Simulation summary

Calculations on a single NbOBr2 sheet adopting the NbOI2 crystal structure (under -1% biaxial strain, the two metal atoms per cell shifted oppositely, on the polar form's lattice) with PBEsol (remark: not checked against measurements) yield an E_tot − E_tot(polar) of 1.27 meV per 8-atom cell.